Calculated properties

Q: What does r²SCAN + SOC give for holes in SeS2 (space group C2)?
A: The 900 K Seebeck coefficient when doped to 1e+18 carriers per cubic centimeter is 701 uV/K, the 900 K Seebeck coefficient when doped to 1e+19 carriers per cubic centimeter is 503 uV/K, the 900 K Seebeck coefficient when doped to 1e+20 carriers per cubic centimeter is 308 uV/K and the 900 K Seebeck coefficient when doped to 1e+21 carriers per cubic centimeter is 135 uV/K.

Q: What does r²SCAN give for β-molybdenum trioxide (space group P2_1/c) (for T = 300 K)?
A: The phonon frequency at which cumulative κ_lat reaches 50% of the total is 103 cm^-1 and the phonon frequency at which cumulative κ_lat reaches 90% of the total is 582 cm^-1.

Task: estimate the r²SCAN result for IrSbS (space group Pca21) (at 600 K).
Answer: phonon frequency below which 50% of the heat is carried for a grain size of 100 nm 81 cm^-1 and phonon frequency below which 90% of the heat is carried for a grain size of 100 nm 125 cm^-1

Q: What does r²SCAN give for yttrium palladium borocarbide (space group I4/mmm)?
A: The mean on-site interatomic force constant (IFC) for Y is 83 N/m, the mean on-site interatomic force constant (IFC) for Pd is 201 N/m, the mean on-site interatomic force constant (IFC) for B is 211 N/m and the mean on-site interatomic force constant (IFC) for C is 356 N/m.

Q: What does r²SCAN+U give for MgFeF6 (space group P-1) (remark: without LO-TO splitting)?
A: The maximum zone-center phonon frequency (no LO-TO splitting) is 620 cm^-1.

Q: What does r²SCAN give for BaMgO2 (space group P3_121)?
A: The optical permittivity ε_opt is 3.40, the ionic contribution to the dielectric constant is 8.77, the real part of the refractive index is 1.84, the birefringence is 0.021, the optical reflectivity at photon energies below Eg is 0.088 and the high-frequency polarizability α∞ is 7.21 Å³ per formula unit.

Task: estimate the r²SCAN+rVV10 result for Zn2SnSe4 (space group I-4).
Answer: 1D u_rms(Zn) at 298 K 0.118 Å, 1D u_rms(Sn) at 298 K 0.099 Å and 1D u_rms(Se) at 298 K 0.106 Å

Task: estimate the PBEsol + SOC result for YIrSi3 (space group I4mm).
Answer: plasma frequency 3.9 eV, rms Fermi velocity √⟨v_F²⟩ 0.61 ×10⁶ m/s, total DOS at the Fermi level (both spins) 0.26 per eV per atom, Eliashberg coupling constant λ 0.38, transport EPC parameter 0.37 and energy below which phonons contribute 50% of the transport coupling constant λtr 17 meV

Q: What does r²SCAN give for BaFe2Al9 (space group P6/mmm) (remark: without LO-TO splitting)?
A: The maximum zone-center phonon frequency (no LO-TO splitting) is 462 cm^-1.

Q: What does r²SCAN give for Sr3GeO5 (space group P4/ncc) (remark: without LO-TO splitting)?
A: The maximum zone-center phonon frequency (no LO-TO splitting) is 803 cm^-1.

Task: estimate the r²SCAN+U+rVV10 and HSE06 result for vanadium(III) bromide (space group P-1).
Answer: centre of the most intense infrared absorption band 239 cm^-1, IR intensity of the most intense mode 321 km/mol, ΣI_IR 698 km/mol and wavenumber of the highest-lying longitudinal polar phonon 321 cm^-1

Task: estimate the r²SCAN result for Sr2EuRuO6 (space group P21/c) (at 300 K).
Answer: phonon frequency at which cumulative κ_lat reaches 50% of the total 56 cm^-1 and phonon frequency at which cumulative κ_lat reaches 90% of the total 153 cm^-1